Simulation summary

antipolar orthorhombic (Pbca) Hf0.5Zr0.5O2 with Ti on 12.5% of the cation sites, clamped to the polar phase's (001) plane at -2% biaxial strain, in its own lowest orientation, one quasi-random Hf14Zr14Ti4O64 cell
functional: HSE06 on r2SCAN+rVV10 geometries
remark: not checked against measurements
theoretical band gap (counting any defect levels): 4.6 eV